With r2SCAN on r2SCAN+rVV10 geometries, we obtain for a Cl atom (in Cl4Ta; bonded to Ta, and to Ti of the surface; Cl-Ta 2.53 Å, Cl-surface Ti 2.90 Å) of reacted TaCl5 (split into Cl4Ta (on Si and Ti) and Cl (on Ti)) on clean C54-TiSi<sub>2</sub>(001) (coverage 0.64 per nm²) (remark: the thin slab distorts; the surface is metastable, as it has a lower form; other products may be lower) a Bader charge on Cl in the ground state of -0.66 e, a Bader charge of Cl with the core hole (hole charge included) of -0.04 e and an increase in the adsorbate's Bader electron population with the core hole (an overestimate of the charge transfer) of 0.61.
Calculations on a Cl atom (bonded to Si and Co of the surface) of reacted SiMe2Cl2 (split into C2H6ClSi (on Co) and Cl (on Co and Si)) on uncovered (111) face of CoSi<sub>2</sub> with a terminal silicon–cobalt–silicon trilayer (coverage 0.91 per nm²) with r2SCAN on r2SCAN+rVV10 geometries (remark: other products may be lower) yield a Bader charge on Cl in the ground state of -0.67 e, a Bader charge of Cl with the core hole (hole charge included) of -0.09 e and an increase in the adsorbate's Bader electron population with the core hole (an overestimate of the charge transfer) of 0.47.
Calculations on a Cl atom (bonded to Ge of the surface) of reacted Cl2 (split into Cl (on Ge) and Cl (on Si)) on (2×1)-reconstructed Si<sub>0.5</sub>Ge<sub>0.5</sub>(100) with each dimer atom capped by a single H (coverage 0.82 per nm²) with r2SCAN on r2SCAN+rVV10 geometries (remark: one random arrangement of the alloy; other products may be lower) yield a Bader charge on Cl in the ground state of -0.55 e, a Bader charge of Cl with the core hole (hole charge included) of 0.09 e and an increase in the adsorbate's Bader electron population with the core hole (an overestimate of the charge transfer) of 0.34.
With DFT-r2SCAN, we obtain for Cl on Te's site at the intrinsic stacking fault on (111) in CdTe (#216) (charge +1) a net atomic charge of Cl from Bader analysis, site nearest the fault plane of -0.69 e, a d<sub>NN</sub>(Cl), site closest to fault plane of 2.914 Å, a net atomic charge of Cl from Bader analysis, far from the fault of -0.69 e and a distance between Cl and its closest neighboring atom, far from the fault of 2.901 Å.
Calculations on a Cl atom (bonded to W) of intact adsorbed WOCl4 on bare RuAl(110) (coverage 1.00 per nm²) with r2SCAN on r2SCAN+rVV10 geometries (remark: at best metastable, as a reacted form is lower) yield a Bader charge on Cl in the ground state of -0.52 e.
With DFT-r2SCAN, we obtain for Cl migration by the interstitial mechanism in Pd (Fm-3m) (at the highest saddle for diffusion in three dimensions, Cl next to 7 Pd) (remark: run without spin, though r2SCAN would give the crystal moments) a Cl Bader charge of -0.29 e and a volume of the Cl atom's Bader basin of 12.5 Å^3.
With r2SCAN on r2SCAN+rVV10 geometries, we obtain for a Cl atom (bonded to Ta, and to Al of the surface; one of 4 alike) of intact adsorbed TaCl5 on clean NiAl(110) surface (coverage 1.08 per nm²) a Bader charge on Cl in the ground state of -0.69 e, a Bader charge of Cl with the core hole (hole charge included) of -0.09 e and an increase in the adsorbate's Bader electron population with the core hole (an overestimate of the charge transfer) of 0.64.
With r2SCAN on r2SCAN+rVV10 geometries, we obtain for a Cl atom (bonded to Ga, and to In of the surface) of intact adsorbed GaCl3 on bare amorphous InGaZnO4 (coverage 0.86 per nm²) (remark: one small patch, and a learned potential made the glass; partly dissociated, with a bond stretched by over 18%) a Bader charge on Cl in the ground state of -0.58 e, a Bader charge of Cl with the core hole (hole charge included) of 0.07 e and an increase in the adsorbate's Bader electron population with the core hole (an overestimate of the charge transfer) of 0.26.
Calculations on a Cl atom (in Cl3HfMgO; bonded to Hf; accepting an H bond from O; one of 2 alike) of the adsorbed product of the step Mg-O-H* + HfCl4 → Mg-O-HfCl3* + HCl (earlier: MgCp2 binds at O-H and loses Cp as CpH, then H2O replaces the grafted group's Cp with OH, releasing CpH) on SiO<sub>2</sub>(101) (α-cristobalite, single SiOH: 4.9 nm⁻²) (coverage 0.61 per nm²) with r2SCAN on r2SCAN+rVV10 geometries (remark: the product may have lower forms) yield a Bader charge on Cl in the ground state of -0.65 e, a Bader charge of Cl with the core hole (hole charge included) of 0.09 e and an increase in the adsorbate's Bader electron population with the core hole (an overestimate of the charge transfer) of 0.05.
Calculations on a Cl atom (in Cl4Si2; bonded to Si, and to Hf of the surface; one of 2 alike) of reacted Si2Cl6 (split into Cl4Si2 (on Hf and O) and 2 × Cl (on Hf)) on bare, unpassivated (-111) surface of the monoclinic polymorph of HfO<sub>2</sub> (coverage 0.76 per nm²) with r2SCAN on r2SCAN+rVV10 geometries (remark: other products may be lower) yield a Bader charge on Cl in the ground state of -0.72 e, a Bader charge of Cl with the core hole (hole charge included) of 0.01 e and an increase in the adsorbate's Bader electron population with the core hole (an overestimate of the charge transfer) of 0.17.
Calculations on a Cl atom (in ClMoO2; bonded to Mo) of the adsorbed product of the step O-H* + MoO2Cl2 → O-MoO2Cl* + HCl on La<sub>2</sub>O<sub>3</sub>(0001) (hexagonal, hydroxylated, 10.0 OH/nm²) (coverage 0.83 per nm²) with r2SCAN on r2SCAN+rVV10 geometries (remark: one of several forms of this termination; the surface is metastable, as it has a lower form; the product may have lower forms) yield a Bader charge on Cl in the ground state of -0.66 e.
Calculations on a Cl atom (bonded to 3 Ru of the surface) of reacted SiCl2 (split into ClSi (on Ru) and Cl (on Ru)) on pristine ruthenium (0001) substrate (coverage 0.99 per nm²) with r2SCAN on r2SCAN+rVV10 geometries (remark: other products may be lower) yield a Bader charge on Cl in the ground state of -0.46 e, a Bader charge of Cl with the core hole (hole charge included) of -0.03 e and an increase in the adsorbate's Bader electron population with the core hole (an overestimate of the charge transfer) of 0.61.
With DFT-r2SCAN, we obtain for Cl on Cu's site at the top of the slip by 1/6[11-2] on (111) in Cu (#225) a net atomic charge of Cl from Bader analysis, site nearest the fault plane of -0.60 e, a d<sub>NN</sub>(Cl), site closest to fault plane of 2.475 Å, a net atomic charge of Cl from Bader analysis, far from the fault of -0.60 e, a distance between Cl and its closest neighboring atom, far from the fault of 2.599 Å and a relaxation volume at a bulk-like site far from the fault plane of 8.6 Å^3.
With r2SCAN on r2SCAN+rVV10 geometries, we obtain for a Cl atom (bonded to 3 Mo of the surface) of reacted SiMe3Cl (split into C3H9Si (on O) and Cl (on Mo)) on Mo(110), with half a layer of O in threefold hollows (2×1) (coverage 0.89 per nm²) (remark: other products may be lower) a Bader charge on Cl in the ground state of -0.57 e, a Bader charge of Cl with the core hole (hole charge included) of -0.05 e and an increase in the adsorbate's Bader electron population with the core hole (an overestimate of the charge transfer) of 0.49.
Calculations on a Cl atom (in ClIn; bonded to In) of reacted InCl3 (split into ClIn (on Rh) and 2 × Cl (on Rh)) on bare Rh(111) (coverage 1.01 per nm²) with r2SCAN on r2SCAN+rVV10 geometries (remark: other products may be lower) yield a Bader charge on Cl in the ground state of -0.55 e.
Calculations on a Cl atom (in ClH3NSi; bonded to Si) of the adsorbed product of the step N-SiHCl2* + NH3 → N-SiHCl(NH2)* + HCl (earlier: SiHCl3 binds at N-H and loses Cl as HCl) on NH<sub>2</sub>- and NH-covered beta-phase Si<sub>3</sub>N<sub>4</sub>(0001) (6.0 and 6.0 per nm², respectively) (coverage 0.67 per nm²) with r2SCAN on r2SCAN+rVV10 geometries (remark: the product may have lower forms) yield a Bader charge on Cl in the ground state of -0.80 e, a Bader charge of Cl with the core hole (hole charge included) of 0.01 e and an increase in the adsorbate's Bader electron population with the core hole (an overestimate of the charge transfer) of 0.12.
With r2SCAN on r2SCAN+rVV10 geometries, we obtain for a Cl atom (bonded to Si of the surface; Cl-surface Si 2.18 Å) of reacted GeCl4 (split into Cl3Ge (on Ni and Si) and Cl (on Si)) on bare (010) surface of NiSi (space group Pnma, b < a and b < c) (coverage 0.89 per nm²) (remark: the thin slab distorts; the surface is metastable, as it has a lower form; other products may be lower) a Bader charge on Cl in the ground state of -0.69 e, a Bader charge of Cl with the core hole (hole charge included) of -0.09 e and an increase in the adsorbate's Bader electron population with the core hole (an overestimate of the charge transfer) of 0.55.
With r2SCAN on r2SCAN+rVV10 geometries, we obtain for a Cl atom (bonded to Ti; one of 2 alike) of intact adsorbed TiCl4 on Ir(111), with a quarter layer of O in fcc hollows (2×2) (coverage 0.98 per nm²) a Bader charge on Cl in the ground state of -0.52 e, a Bader charge of Cl with the core hole (hole charge included) of 0.04 e, an increase in the adsorbate's Bader electron population with the core hole (an overestimate of the charge transfer) of 0.63 and an initial-state Cl 2p3/2 CLS range over like atoms (max − min) of 0.12 eV.
With r2SCAN on r2SCAN+rVV10 geometries, we obtain for a Cl atom (bonded to Al; accepting 2 H bonds from O) of intact adsorbed AlCl on hydroxylated α-Al<sub>2</sub>O<sub>3</sub>(0001) surface with 15.3 bridging OH groups per nm² (coverage 0.73 per nm²) (remark: partly dissociated, with a bond stretched by over 18%) a Bader charge on Cl in the ground state of -0.84 e, a Bader charge of Cl with the core hole (hole charge included) of -0.04 e and an increase in the adsorbate's Bader electron population with the core hole (an overestimate of the charge transfer) of 0.17.
Calculations on a Cl atom (in Cl3Si; bonded to Si; one of 2 alike) of reacted SiCl4 (split into Cl3Si (on Al and N) and Cl (on Al)) on clean AlN(10-10) surface (coverage 1.08 per nm²) with r2SCAN on r2SCAN+rVV10 geometries (remark: other products may be lower) yield a Bader charge on Cl in the ground state of -0.73 e, a Bader charge of Cl with the core hole (hole charge included) of 0.01 e and an increase in the adsorbate's Bader electron population with the core hole (an overestimate of the charge transfer) of 0.18.
With r2SCAN on r2SCAN+rVV10 geometries, we obtain for a Cl atom (bonded to 3 Co of the surface) of the adsorbed product of the step MoOCl4 → MoOCl3* + Cl* on pristine cobalt (0001) substrate (coverage 1.19 per nm²) (remark: the product may have lower forms) a Bader charge on Cl in the ground state of -0.53 e, a Bader charge of Cl with the core hole (hole charge included) of -0.03 e and an increase in the adsorbate's Bader electron population with the core hole (an overestimate of the charge transfer) of 0.61.
Calculations on a Cl atom (bonded to Ga) of gaseous chlorodimethylgallium (GaMe2Cl) (isolated molecule) with r2SCAN on r2SCAN+rVV10 geometries yield a Bader charge on Cl in the ground state of -0.63 e and a Bader charge of Cl with the core hole (hole charge included) of 0.11 e.
With r2SCAN on r2SCAN+rVV10 geometries, we obtain for a Cl atom (bonded to Si, and to Ti of the surface; one of 4 alike) of intact adsorbed SiCl4 on clean TiN(100) surface (coverage 0.86 per nm²) (remark: at best metastable, as a reacted form is lower) a Bader charge on Cl in the ground state of -0.73 e, a Bader charge of Cl with the core hole (hole charge included) of -0.09 e and an increase in the adsorbate's Bader electron population with the core hole (an overestimate of the charge transfer) of 0.76.
Calculations on a Cl atom (in Cl3Hf; bonded to Hf) of the adsorbed product of the step O-H* + HfCl4 → O-HfCl3* + HCl on hydroxylated wurtzite ZnO(0001) with a bridging OH density of 5.6 × 10¹⁴ cm⁻² (coverage 0.92 per nm²) with r2SCAN on r2SCAN+rVV10 geometries (remark: the slab has an unscreened polarization field; the product may have lower forms) yield a Bader charge on Cl in the ground state of -0.66 e, a Bader charge of Cl with the core hole (hole charge included) of 0.10 e and an increase in the adsorbate's Bader electron population with the core hole (an overestimate of the charge transfer) of 0.27.
Calculations on Cl<sub>i</sub> diffusion in CoAl (#221) (at the highest saddle for diffusion in three dimensions, Cl next to 2 Co and 3 Al) with DFT-r2SCAN (remark: run without spin, though r2SCAN would give the crystal moments) yield a Cl Bader charge of -1.29 e and a volume of the Cl atom's Bader basin of 14.4 Å^3.
With r2SCAN on r2SCAN+rVV10 geometries, we obtain for a Cl atom (in Cl2MoO2; bonded to Mo, and to Ga of the surface) of reacted MoO2Cl2 (split into ClMoO2 (on Ga and N) and Cl (on Ga)) on clean GaN(10-10) surface (coverage 1.01 per nm²) (remark: other products may be lower) a Bader charge on Cl in the ground state of -0.61 e, a Bader charge of Cl with the core hole (hole charge included) of 0.07 e and an increase in the adsorbate's Bader electron population with the core hole (an overestimate of the charge transfer) of 0.26.
Calculations on a Cl atom (in ClMoO2; bonded to Mo) of the adsorbed product of the step S-H* + MoO2Cl2 → S-MoO2Cl* + HCl on zinc-blende ZnS(110), with one H2S for each top Zn, a third of them split into SH and H (coverage 0.82 per nm²) with r2SCAN on r2SCAN+rVV10 geometries (remark: the surface is metastable, as it has a lower form; the product may have lower forms) yield a Bader charge on Cl in the ground state of -0.51 e, a Bader charge of Cl with the core hole (hole charge included) of 0.11 e and an increase in the adsorbate's Bader electron population with the core hole (an overestimate of the charge transfer) of 0.30.
Calculations on a Cl atom (in Cl3Si; bonded to Si, and to Zr of the surface; one of 2 alike) of reacted SiCl4 (split into Cl3Si (on O and Zr) and Cl (on Zr)) on bare, unpassivated (-111) surface of the monoclinic polymorph of ZrO<sub>2</sub> (coverage 0.75 per nm²) with r2SCAN on r2SCAN+rVV10 geometries (remark: other products may be lower) yield a Bader charge on Cl in the ground state of -0.73 e, a Bader charge of Cl with the core hole (hole charge included) of 0.01 e and an increase in the adsorbate's Bader electron population with the core hole (an overestimate of the charge transfer) of 0.17.
Calculations on Cl on the C site paired with an interstitial O atom in 4H-SiC (#186) (4H polytype, charge +1, on the C site with 4 Si at 1.89 Å, atom: Cl with 2 Si at 2.04 to 2.10 Å and 1 O at 2.23 Å, part of the defect) with DFT-r2SCAN yield a ground-state Bader charge of Cl of -0.92 e.
Calculations on a Cl atom (in BCl2; bonded to B; one of 2 alike) of reacted BCl3 (split into BCl2F (with F from the slab, with no bond to the surface) and Cl (on Si)) on Si(100)-(2×1) with two F atoms per dimer, one at each end (coverage 0.85 per nm²) with r2SCAN on r2SCAN+rVV10 geometries (remark: other products may be lower) yield a Bader charge on Cl in the ground state of -0.68 e, a Bader charge of Cl with the core hole (hole charge included) of 0.09 e and an increase in the adsorbate's Bader electron population with the core hole (an overestimate of the charge transfer) of 0.12.
With r2SCAN on r2SCAN+rVV10 geometries, we obtain for a Cl atom (in Cl2HOTi; bonded to Ti; one of 2 alike) of the adsorbed product of the step O-TiCl3* + H2O → O-TiCl2(OH)* + HCl (earlier: TiCl4 binds at O-H and loses Cl as HCl) on hydroxylated anatase TiO<sub>2</sub> (001) facet with 4.7 singly coordinated OH groups per nm² (coverage 0.78 per nm²) (remark: the real surface's full reconstruction is left out; the product may have lower forms) a Bader charge on Cl in the ground state of -0.55 e, a Bader charge of Cl with the core hole (hole charge included) of 0.11 e, an increase in the adsorbate's Bader electron population with the core hole (an overestimate of the charge transfer) of 0.26 and an initial-state Cl 2p3/2 CLS range over like atoms (max − min) of 0.13 eV.
With DFT-r2SCAN, we obtain for Cl migration by the interstitial mechanism in Mo3Al (Pm-3n) (at the highest saddle for diffusion in three dimensions, Cl next to 1 Al and 3 Mo) a Cl Bader charge of -1.12 e and a volume of the Cl atom's Bader basin of 14.1 Å^3.